When YSiBO5 in P31 is calculated with r2SCAN meta-GGA, the quadrupole coupling size (B) is 0.620 MHz and the highest NQR line (B) is 0.338 MHz.